An O atom (neighbours Ga at 1.84 Å (which has 4 O), Ga at 1.90 Å (5 O), Ga at 2.00 Å (5 O)) in a-InGaO (In:Ga = 1:5) (sample 2, generated by quenching, no defect introduced) was studied in r2SCAN ΔSCF (remark: not checked against measurements; a learned potential made the glass), where its core-level O 1s binding-energy shift (relative to its element's mean in the defect-free film) equals 0.01 eV.

A Zn atom (bonded to 4 O; 3.93 Å from the defect) at interstitial H (charge -1; as a hydroxyl; nearest metals Zn at 2.5 Å, In at 2.6 Å, In at 2.7 Å, Zn at 2.8 Å and In at 2.8 Å) in a-InZnO (In:Zn = 1:1) was studied in LAK on r2SCAN geometries (remark: such values missed their lab check; a learned potential made the glass; it may ionize in a larger cell; metals trap two of the electrons, and in HSE06 such forms are almost never as stable as charge +1; includes a lasting rearrangement of the glass), where its quadrupole coupling C_Q of ⁶⁷Zn equals 24.0 MHz.

[Sb(C6H6O7)(OH)] in aqueous solution (distorted seesaw, singlet, ligand bound by 1 alcohol O and 2 carboxyl O, protonated at carboxyl O ×2; ligand, in any protonation state: citrate) was studied in B3LYP-D4/C-PCM with no outer waters, where its bond length from Sb to the ligand's alcohol O equals 2.018 Å, its shortest bond length from Sb to the ligand's carboxyl O equals 2.094 Å, its longest bond length from Sb to the ligand's carboxyl O equals 2.892 Å and its bond length from Sb to hydroxide equals 1.998 Å.

wurtzite Al0.75Sc0.25N carrying Hf on the cation sublattice at 8.33% site occupancy and C on the anion sublattice at 8.33% site occupancy (no applied stress, one SQS realization with cell contents Al32Sc12Hf4C4N44) was studied in r2SCAN+rVV10 (remark: not checked against measurements), where its lattice constant a equals 3.291 Å and its lattice constant c equals 4.954 Å.

Within r2SCAN, NiAl(110)/SiO2(0001) coincidence interface (α-quartz, O-terminated), Mn on Ni site (most compressed Ni site, solute density 1/1.74 nm⁻², coincidence cell 15:8, twist 30°, ε(SiO2) = 2.9%, 0.8%) (remark: not checked against measurements; an idealized interface, with no sites tried inside the SiO2; the partner has distorted) is found to have a segregation energy from a substitutional site in bulk NiAl (negative if bound) of -0.45 eV.

the first transition state in the aqueous cleavage of the Si-O bond of SiF2-O in the ring SiF2O(SiH2O)4 (a cluster model of SiO2) by acid hydrolysis with H3O⁺ (3 further explicit waters, etchant at 1 mol/L, associative path; at this point: Si-O forms) was studied in B3LYP-D4/C-PCM, where its Si-O distance (bond to the leaving group) equals 1.634 Å, its magnitude of the imaginary frequency equals 141 cm-1, its Si-O distance (forming bond) equals 2.371 Å and its angle between the forming bond and the bond to the leaving group equals 82 degrees.

the dissociation of adsorbed RuCl4 into adsorbed RuCl3 and Cl on Ru(0001) was studied in rev-vdW-DF2 (remark: it probably has a faster way to split; further bonds break past the saddle), where its Ru-Cl distance in the transition state (breaking bond) equals 3.30 Å, its magnitude of the transition state's imaginary frequency (rigid slab) equals 24 cm-1, its net Bader charge on the adsorbate in the transition state equals -1.28 e and its zero-point correction to the forward barrier equals -0.02 eV.

The N–vacancy complex in Pt [No. 225] (equilibrated vacancies, P_N2 = 1 bar, provided no compound phase forms) was studied in RPBE on rescaled r2SCAN geometries (remark: not checked against measurements; run without spin, though r2SCAN would give the crystal moments; a site further from the vacancy may bind it more), where its log10 of the solubility in N atoms per host atom (100 °C) equals -40.7, its log10 of the solubility in N atoms per host atom (400 °C) equals -24.0 and its log10 of the solubility in N atoms per host atom (800 °C) equals -16.3.

Within r2SCAN+rVV10, the reaction BH3(g) → BH2* + H* (dissociative adsorption) at the two atoms of the upper terrace's last dimer (bare Si and bare Si) on otherwise H-passivated Si(001)-2×1 surface with rebonded SB steps (4.73 nm² supercell) is found to have a B-Si distance at the transition state (a bond that the reaction forms) of 1.98 Å, a H-Si distance at the transition state (a bond that the reaction forms) of 1.52 Å, a B-H distance at the transition state (a bond that the reaction breaks) of 1.94 Å and a lower bound on the transition state's imaginary frequency of 277 cm-1.

Within rev-vdW-DF2, an ordered monolayer of the thiol C12H26S (R-SH → RS* + H*, R = dodecyl, H* on a surface anion) on bare m-WO3(001) surface (packing density 1.84 molecules/nm², 1 per supercell) (remark: this kind of calculation missed its lab check; such tilts were far too large; protons moved, so the layer isn't quite the equation's product) is found to have a tilt of the tails from the surface normal of 70 degrees.

Rh_Pt in free-standing monolayer 1T-PtSe2 was studied in r2SCAN+rVV10 (remark: not checked against measurements), where its formation energy when neutral (from fcc Rh and fcc Pt) equals 0.60 eV.

SiCl* + H* → HCl* + Si* on an Si-terminated Mo5Si3(110) slab was studied in harmonic transition-state theory on r2SCAN+rVV10//rev-vdW-DF2 (remark: the same calculation in rev-vdW-DF2 missed its lab check on barriers), where its log10 of the forward rate constant in s⁻¹ (200 °C, per site at unit coverages) equals -9.9, its log10 of the forward rate constant in s⁻¹ (300 °C, per site at unit coverages) equals -5.8, its log10 of the forward rate constant in s⁻¹ (400 °C, per site at unit coverages) equals -2.9 and its log10 of the backward rate constant in s⁻¹ (300 °C, per site at unit coverages) equals 9.5.